DFT results

formula  space group  case  method  remark  result
monoclinic Au₂NiLa₂  C2/m  -  GGA-PBEsol  -  density of states within about 0.2 eV of the Fermi level 0.575 states/eV per atom
V2IrC  R3m  -  EV93  -  density of states within about 0.2 eV of the Fermi level 0.570 states/eV per atom; mean Fermi velocity 2.982 10⁵ m/s
(010) orthorhombic SnRh₅ surface  Cmmm  17.4 Å film  GGA-PBEsol  -  density of states within about 0.2 eV of the Fermi level 1.263 states/eV per atom
(100) tetragonal Co₅V₂Ta surface  I4/mmm  7.2 Å film  GGA-PBEsol  -  density of states within about 0.2 eV of the Fermi level 1.455 states/eV per atom
(10-10) hexagonal SnAgSc surface  P6₃mc  11.8 Å film  r2SCAN meta-GGA  -  density of states within about 0.2 eV of the Fermi level 0.441 states/eV per atom
(100) orthorhombic SnPt₂Ca₂ surface  Immm  6.7 Å film  GGA-PBEsol  doubtful  density of states within about 0.2 eV of the Fermi level 0.568 states/eV per atom
(10-10) hexagonal Zn₃Cu₂AuHf₃ surface  P-62m  6.0 Å film  BEEF-vdW  -  density of states within about 0.2 eV of the Fermi level 1.213 states/eV per atom
AuLa₂Ge  -  thin (110)-oriented layer, about 10 Å thick (on the ordered crystal's own axes)  vdW-DF-cx  -  density of states within about 0.2 eV of the Fermi level 0.868 states/eV per atom
(110) tetragonal YMg₄Ca₅ surface  P4/mmm  8.2 Å film  r2SCAN meta-GGA  doubtful  density of states within about 0.2 eV of the Fermi level 0.991 states/eV per atom
(110) tetragonal BiRuSc₂ surface  P4/mmm  9.2 Å film  HSE06 hybrid DFT  doubtful  density of states within about 0.2 eV of the Fermi level 0.495 states/eV per atom
RhPd5  Cmmm  (010) surface, 11.6 Å film  r2SCAN meta-GGA  -  density of states within about 0.2 eV of the Fermi level 1.926 states/eV per atom
(001) tetragonal Au₈V surface  I4/mmm  6.0 Å film  HSE12s  not the ground state  density of states within about 0.2 eV of the Fermi level 0.337 states/eV per atom; spin polarisation near the Fermi level 4.29 %; largest spin moment on one atom 2.713 μB
(110) tetragonal Al₃Ag surface  P4/nmm  8.1 Å film  HSE06 hybrid DFT  -  density of states within about 0.2 eV of the Fermi level 0.376 states/eV per atom
Hf3Zr3AuSb2  P-62m  (10-10) surface, 13.3 Å film  GGA-PBEsol  -  density of states within about 0.2 eV of the Fermi level 1.027 states/eV per atom
Cu₅NiPt₄  -  thin (100)-oriented layer, about 13 Å thick (on the ordered crystal's own axes)  r2SCAN meta-GGA  -  density of states within about 0.2 eV of the Fermi level 0.547 states/eV per atom; spin polarisation near the Fermi level -24.75 %; largest spin moment on one atom 1.009 μB
Ca6AuSb2  -  (10-10) film, about 14 Å thick (on the ordered crystal's own axes), with Ba for the outermost Ca  GGA-PBEsol  -  density of states within about 0.2 eV of the Fermi level 0.529 states/eV per atom
(110) orthorhombic Al₂Au₂U surface  Cmme  4.3 Å film  PBEsol+SOC  not the ground state  density of states within about 0.2 eV of the Fermi level 1.729 states/eV per atom; largest spin moment on one atom 2.199 μB; largest orbital moment on one atom, in size 3.391 μB
tetragonal NiTi₂  I4/mcm  -  r2SCAN meta-GGA  -  density of states within about 0.2 eV of the Fermi level 1.342 states/eV per atom
rhombohedral ordered SrMg₀.₅Zn₀.₅  R3m  -  r2SCAN meta-GGA  -  density of states within about 0.2 eV of the Fermi level 0.963 states/eV per atom; mean Fermi velocity 4.416 10⁵ m/s
rhombohedral Ni₃Co₃Ru  R3m  -  GGA-PBEsol  -  density of states within about 0.2 eV of the Fermi level 1.343 states/eV per atom; spin polarisation near the Fermi level -52.72 %; largest spin moment on one atom 1.714 μB
(110) tetragonal ZnMoNb₂ surface  P4/mmm  11.5 Å film  r2SCAN meta-GGA  -  density of states within about 0.2 eV of the Fermi level 0.728 states/eV per atom
FeSrN₂  -  thin (110)-oriented layer, about 9 Å thick (on the ordered crystal's own axes), with As for the outermost N  HSE06 hybrid DFT  -  density of states within about 0.2 eV of the Fermi level 0.356 states/eV per atom
orthorhombic Nb₂TaGe₆  C222  -  GGA-PBEsol  -  density of states within about 0.2 eV of the Fermi level 0.417 states/eV per atom; shear modulus (Hill average) 118.3 GPa; Young's modulus (Hill average) 285.1 GPa; Poisson's ratio (Hill average) 0.205; longitudinal speed of sound in a polycrystal 5.843 km/s; transverse speed of sound in a polycrystal 3.558 km/s
(110) monoclinic CaP₃ surface  C2/m  10.6 Å film  HSE06 hybrid DFT  -  density of states within about 0.2 eV of the Fermi level 0.340 states/eV per atom
TiV3  Cmcm  (110) surface, 9.9 Å film  GGA-PBEsol  -  density of states within about 0.2 eV of the Fermi level 1.501 states/eV per atom
MoRhPt  I4mm  (110) surface, 9.7 Å film  r2SCAN+SOC  -  density of states within about 0.2 eV of the Fermi level 1.012 states/eV per atom
(100) tetragonal Al₂ZnPtY surface  I4mm  8.2 Å film  r2SCAN meta-GGA  -  density of states within about 0.2 eV of the Fermi level 0.554 states/eV per atom
(100) CrB-type VB surface  -  4.5 Å film  r2SCAN meta-GGA  -  density of states within about 0.2 eV of the Fermi level 0.761 states/eV per atom
(11-20) rhombohedral Cu₃Ag surface  R-3m  5.3 Å film  GGA-PBEsol  -  density of states within about 0.2 eV of the Fermi level 0.352 states/eV per atom
(110) cubic Ba₂As surface  Fm-3m  16.4 Å film  vdW-DF2  -  density of states within about 0.2 eV of the Fermi level 1.340 states/eV per atom
(110) tetragonal Zn₄AuCa₅ surface  P4/mmm  5.1 Å film  GGA-PBEsol  -  density of states within about 0.2 eV of the Fermi level 0.665 states/eV per atom
(110) cubic Bi₂Ni surface  Pa-3  9.2 Å film  r2SCAN+rVV10  -  density of states within about 0.2 eV of the Fermi level 0.518 states/eV per atom